Relaxed structures from a DFT study of K on In's site in InAl7N8 (Cm)

They can include metastable forms and reference structures, such as a clean host or a free molecule. Learned potentials proposed many of the starting structures, and made any amorphous part.

A periodic cell (Al28In3KN32, net moment 2 μB), relaxed in HSE06:
64
Lattice="-5.0701 6.3149 5.4776 5.0701 6.3149 -5.4776 -5.1002 6.3149 -5.4806" pbc="T T T"
Al -0.04 11.022 -8.232
N -0.733 9.458 -7.421
Al -2.609 9.466 -7.308
Al -2.508 12.619 -7.297
N -0.587 12.624 -7.283
Al -2.624 15.781 -7.289
N -2.674 6.316 -5.481
N 1.91 6.318 -5.454
Al -5.089 9.526 -5.46
In 0.003 9.479 -5.503
N 2.095 9.478 -5.471
In -5.074 12.647 -5.484
N -2.972 12.624 -5.463
N -3.162 15.79 -5.451
Al -0.206 6.31 -5.433
N -3.163 9.458 -5.448
Al -0.027 12.624 -5.442
Al -5.127 15.821 -5.409
Al -2.49 7.879 -4.517
Al 2.434 7.889 -4.508
N -5.755 10.954 -4.482
Al -2.545 11.045 -4.523
N -0.667 11.155 -4.476
Al -2.552 14.217 -4.532
N -5.751 14.305 -4.479
N -0.61 7.835 -4.419
N -5.775 17.21 -4.43
N -5.848 8.2 -4.331
Al 0.005 11.004 -2.754
N -3.181 4.711 -2.706
N 1.904 4.749 -2.692
Al 0.005 4.75 -2.706
N -3.174 7.897 -2.711
Al -0.011 7.874 -2.682
N 1.891 7.867 -2.68
Al -5.102 11.017 -2.743
N -3.202 11.004 -2.727
Al -5.103 14.239 -2.743
N -3.198 14.243 -2.729
Al -5.072 7.899 -2.65
N -0.837 12.624 -2.227
N -0.715 6.303 -1.945
N -5.804 9.474 -1.949
N -5.61 12.622 -1.873
N -0.576 3.135 -1.798
Al -2.509 3.156 -1.826
Al -2.603 6.295 -1.822
Al -2.492 9.467 -1.821
N -0.575 9.477 -1.799
Al -7.531 12.623 -1.829
Al -2.734 12.626 -1.838
K 0.039 0.161 -0.129
N -3.151 6.31 0.033
In -5.051 9.486 -0.009
N -2.964 9.464 -0.001
Al -2.521 7.895 0.946
Al -2.534 4.734 0.952
N -5.739 7.791 0.984
Al -7.601 11.057 0.956
Al -2.495 11.051 0.957
N -5.709 11.109 1.054
Al -5.065 7.925 2.698
N -3.167 4.749 2.769
N -3.171 7.866 2.763
